{"formula": "SrScAgTe₃", "sg": "C2/m", "xc": "PBE0", "calculated energy band gap [eV]": 1.57}
{"formula": "LaRh₆Ge₄", "sg": "P6̄m2", "xc": "WC", "DOS within ~0.4 eV of E_F [states/eV per atom]": 0.418}
{"formula": "C4H5N3O2", "sg": "P1", "case": "at 2 GPa", "xc": "sX-LDA", "calculated lowest direct band-gap energy E_dir [eV]": 2.604}
{"formula": "Pt3Au", "sg": "Cmmm", "xc": "DFT (r2SCAN)", "heat of formation [eV/atom]": 0.04}
{"formula": "La₅Ag₄Sn", "sg": "P4/mmm", "xc": "LAK", "DOS within ~0.2 eV of E_F [states/eV per atom]": 0.977}
{"formula": "ZnPbP2", "sg": "Aem2", "xc": "LMBJ", "remark": "doubtful: the gap is so narrow that the bands may be inverted", "CBM effective mass [m_e]": 0.04}
{"formula": "Hg₂Zn₂SeTe₃", "sg": "P4̄m2", "xc": "Stillinger-Weber (force field)", "frequency of the lowest Γ-point optical mode (negative values denote imaginary frequencies) [1/cm]": 42.46}
{"formula": "LaMnTiSi₂", "sg": "I4̄m2", "xc": "DFT (LDA)", "bulk modulus B_0 [GPa]": 118}